Computed values

At the HSE level, titanium on the silicon site in 4H-SiC (P6_3mc, no. 186) (4H polytype, charge -1, spin 1/2, on the quasi-cubic site of Si, about C1 symmetry, nucleus: Si with 4 C at 1.83 to 1.90 Å, 3.08 Å from the atom with the most spin, mean of 2 alike) (remark: not fully relaxed; sensitive to the k-mesh; rough, as it's sensitive to the k-mesh; the isotropic part lacks core polarization) shows an isotropic ²⁹Si hyperfine coupling a of -30.3 MHz and an axial ²⁹Si hyperfine coupling b (A∥ = a + 2b) of -1.02 MHz.

At the PBEsol on HSE06 geometries level, a substitutional germanium impurity next to a substitutional zinc impurity in diamond cubic Si (Fd-3m, no. 227) (charge 0, spin 1, about Cs symmetry, nucleus: Si with 3 Si at 2.35 to 2.36 Å and 1 Ge at 2.40 Å, 2.4 Å from the atom with the most spin, mean of 2 alike) (remark: the ground state is unsure; the isotropic part lacks core polarization) shows an isotropic ²⁹Si hyperfine coupling a of -2.33 MHz and an axial ²⁹Si hyperfine coupling b (A∥ = a + 2b) of -2.18 MHz.